First-principles data

DFT-PBEsol predicts that the solute Ga on the (100) surface of Cu (Fm-3m) (unreconstructed, with the step along [011], on the vicinal (9 -1 1) surface with terraces 11.4 Å wide, one Ga per 7.6 Å of step, with Ga in place of a top-layer Cu atom at the step's foot) has a vertical position with respect to the bulk-terminated step edge (positive upward) of -1.54 Å, a Δx from the unrelaxed step edge (+x towards the lower terrace) of 1.43 Å and a shortest gallium-copper distance of 2.45 Å.